Calculated properties

- adsorbate-free Rh (111) facet, surface Rh atom (bonded to 9 Rh, and to Ti of the adsorbate; 0.1 Å above the adsorbate-free surface's top heavy atom) beside the adsorbed product of the step TiCl4 → TiCl3* + Cl*, coverage 1.01 per nm²: RPBE ΔSCF on r²SCAN+rVV10 geometries (remark: its lab check passed, but had no case like this; the product may have lower forms) binding energy Eb of the rhodium 3d5/2 level with respect to the Fermi energy after calibration to one experimental line 307.09 eV, EB(Rh 3d5/2) − EB(substrate Rh 3d5/2) -0.13 eV
- β-Si3N4(0001) (6.0 NH2/nm², 6.0 NH/nm²), Br atom (in Br3Hf; bonded to Hf; accepting an H bond from N; one of 3 alike) of the adsorbed product of the step N-H* + HfBr4 → N-HfBr3* + HBr, coverage 0.67 per nm²: r²SCAN on r²SCAN+rVV10 geometries (remark: the product may have lower forms) Bader atomic charge q(Br) in the electronic ground state -0.66 e, net Bader charge of the core-ionized bromine atom, core-hole charge included 0.07 e, core-hole-induced increase in the adsorbate's Bader electron count (overestimates CT) 0.22, range of initial-state Br 3d5/2 core-level shifts among like atoms (max − min) 0.62 eV
- In in place of Al at the 180° domain wall on (11-20) in wurtzite AlN, the armchair inversion boundary, charge 0, one defect per 107 Å² of wall: LDA on r²SCAN+rVV10 geometries (remark: not checked against measurements) defect–wall interaction energy, with attraction counted as positive 0.011 eV, absolute value of the defect energy difference between the two domains 0.000 eV
- wet-etch step in which aqueous OH⁻ breaks the Si-Ge bond of the SiGe cluster model SiHF2-GeH3, 3 further explicit waters, etchant at 1 mol/L, associative path: ωB97M-V/C-PCM//B3LYP-D4 (remark: this method missed its lab check) ΔG of the reactant complex vs. separated reactants (25 °C) 39.8 kJ/mol, free-energy difference at 25 °C (first intermediate, an adduct, minus separated reactants) -63.3 kJ/mol, ΔG of TS2 vs. separated reactants (Si–Ge cleavage, 25 °C) -42.2 kJ/mol, free energy of intermediate 2, with the bond cleaved and a new group on the centre, relative to the isolated reactants at 25 °C -59.4 kJ/mol, Gibbs energy ΔG of transition state 3 (hydrogen transfer step) with respect to infinitely separated reactants at 25 °C -60.2 kJ/mol, Gibbs free energy change from the separated reactants to the product complex at 25 °C -161.3 kJ/mol
- the gas-phase oxygen transfer Ir(MeCp) + N2O → IrO(MeCp) + N2: PBE0-D3(BJ)//ωB97X-D3(BJ) (remark: the same calculation in ωB97M-V missed its lab check on transition metals' reaction enthalpies; strong spin-orbit coupling is left out) ΔrH(298 K) -448.5 kJ/mol
- Ge in #227, in compression along [111], other stresses relaxed: r²SCAN transverse strain along [1-10] at 0.8% compressive strain 0.1 %, transverse strain along [1-10] at 2% compressive strain 0.3 %, transverse strain along [1-10] at 4% compressive strain 0.7 %, transverse strain along [1-10] at 6% compressive strain 1.1 %, transverse strain along [1-10] at 8% compressive strain 1.6 %, transverse strain along [1-10] at 10% compressive strain 2.3 %
- amorphous TiO2 with 4.1 OH/nm², reaction O-H* + MoO2Cl2 → O-MoOCl2(OH)*, 1.46 nm² cell, gas at 10 Pa: transition-state theory on ωB97M-V//r²SCAN+rVV10 (remark: r2SCAN+rVV10 missed its lab check on sticking probabilities; a lower path may exist; one patch of a glass that a learned potential made; with estimated vibrations) decadic logarithm of the rate coefficient in s⁻¹ for reaction out of the adsorbed state at 250 °C 0.1
- 4H-SiC, (O(i)–O(C)) defect complex, 4H polytype, charge 0, on the C site with 4 Si at 1.89 Å: r²SCAN average net Bader charge of 4 silicon atoms at a distance of 2.1 Å from the defect centre 2.86 e, average net Bader charge of 4 carbon atoms at a distance of 3.0 Å from the defect centre -2.70 e, atoms-in-molecules (AIM) charge of one silicon atom 3.1 Å from the defect's center 2.72 e, average net Bader charge of 8 carbon atoms at a distance of 3.2 Å from the defect centre -2.74 e, atoms-in-molecules (AIM) charge of one silicon atom 3.6 Å from the defect's center 2.73 e